compound	space group	case	method	remark	result
baddeleyite (ZrO$_2$)	-	$\mathrm{Ge_{Zr}}$-$\mathrm{N_{O}}$ pair, defect charge -1, O site with CN = 4, host d(O–Zr) = 2.15–2.27 Å	r²SCAN	such values missed their lab check	O 1s initial-state CLS (binding-energy scale, perfect-crystal reference) of one atom at a distance of 2.2 Å from the defect centre 0.24 eV; oxygen 1s initial-state core-level shift (CLS) in binding energy with respect to the pristine crystal, for the one atom with the lower value among 2 inequivalent types 2.4 Å from the center of the defect -0.47 eV; initial-state ΔE$_B$(O 1s) w.r.t. perfect crystal (one atom at r = 2.4 Å from defect center, higher-valued of 2 site types at this r) 0.24 eV; O 1s initial-state CLS (binding-energy scale, perfect-crystal reference) of one atom at a distance of 2.6 Å from the defect centre -0.79 eV; O 1s initial-state CLS (binding-energy scale, perfect-crystal reference) of one atom at a distance of 2.8 Å from the defect centre 0.27 eV; O 1s initial-state CLS (binding-energy scale, perfect-crystal reference) of one atom at a distance of 2.9 Å from the defect centre -0.64 eV
the gas-phase dissociation SnEt2Cl2⁻ → SnEt2Cl⁻ + Cl	-	-	ωB97M-V//ωB97X-D3(BJ)	not checked against measurements	fragmentation energy at 0 K 2.91 eV
self-trapped holes (a peroxide at charge +2) in amorphous In-Zn oxide (In:Zn = 1:1)	-	on atoms within a few Å of an O site at the top of the valence band, originally bonded to Zn at 1.97 Å, Zn at 2.05 Å, In at 2.15 Å, In at 2.19 Å	HSE	a learned potential made the glass; not checked against measurements, and a related check on crystals missed; a single hole may be bound too weakly; one site in one model; includes a lasting rearrangement of the glass; a lower form of another sort isn't counted	(+1/+2) charge transition level below the CBM 0.38 eV; (0/+1) charge transition level below the CBM 1.63 eV; (+1/+2) charge transition level above the VBM 1.72 eV; (0/+1) charge transition level above the VBM 0.46 eV
Ru	No. 194	impurity-diffusion jump of one copper atom into a neighboring ruthenium vacancy, 2.64 Å hop along (0.33, 0.67, 0.5) in fractional coordinates	PBEsol + a wind-force scattering model	the same calculation in r2SCAN missed its lab check; the calculated sign isn't robust; its sign is often wrong in transition metals	electron-wind parameter K = ρZ_wind for I ∥ jump vector, counted negative when the wind drives the atom along the electron flow 18 μΩ-cm
(101) surface of α-cristobalite SiO$_2$ with 4.9 Q³ silanols/nm²	-	band of the Si-O stretch of OH bonded to Si (mixed with the bend of OH bonded to Si; motion of the slab's own bonds; the lower in wavenumber of 2 such; 7 modes per cell), cell area 1.6 nm²	GGA-PBEsol	not checked against measurements	IR intensity per cell with the field normal to the surface 5.9 km/mol
corundum (Al$_2$O$_3$)	-	$\mathrm{F_{O}}$-$\mathrm{F_{O}}$ pair, energetically preferred configuration in each charge state	r²SCAN	the pair may not be bound; not checked against measurements	relaxation volume ΔV$_{rel}$ of the +2 charge state, Fermi energy at the valence band edge 4.3 Å3; relaxation volume (charge state +2, electron reservoir at the CBM) 20.2 Å3; change in formation energy per unit tensile biaxial strain in the (001) plane for charge state +2 with the Fermi level at the valence band maximum 67 meV/%; dE_f/dε for uniaxial stress ∥ [100] (ε > 0 in tension, q = +2, E$_F$ = E$_{VBM}$, min. over orientations) 11 meV/%; strain coefficient of the formation energy (tension positive) for uniaxial loading along [100] with free lateral relaxation, most positive over orientations, charge +2, Fermi level at E$_V$ 47 meV/%
bare Cu(111)	-	reaction HfCp(NMe2)3 → Hf(C5H5)(NMe2)2* + NMe2* (HfCp(NMe2)3 = (cyclopentadienyl)tris(dimethylamido)hafnium) at a full inhibitor layer of ethanol (bound by EtOH → C2H5O* + ½ H2; 4.7 per nm²), less one molecule per cell,, 1.48 nm² cell	rev-vdW-DF2//r²SCAN+rVV10	not checked against measurements; an unconfirmed saddle; includes a rearrangement of the surface; the inhibitors move aside, over an unknown barrier	apparent barrier (transition state vs. separated reactants) -0.24 eV; ΔE‡ (from the adsorbed state) 0.46 eV; change in transition-state energy on inhibition, inhibited minus uninhibited, most favourable site on each surface -0.05 eV
half-monolayer (2×1) phase of O in triply coordinated sites on Mo(110)	-	I atom (bonded to Hf) of intact adsorbed HfI4, adsorption density 0.89 nm⁻²	RPBE ΔSCF on r²SCAN+rVV10 geometries	its lab check passed, but had no case like this; a charge-transfer final state, so the main line may lie higher	binding energy E$_b$ of the iodine 3d5/2 level with respect to the Fermi energy after calibration to one experimental line 619.39 eV